W2CuAl5 (P4/mmm); PBEsol; energy of formation: -0.13 eV per atom
Ag2GeTe2Se (Imm2); r2SCAN+rVV10; bulk modulus: 50 GPa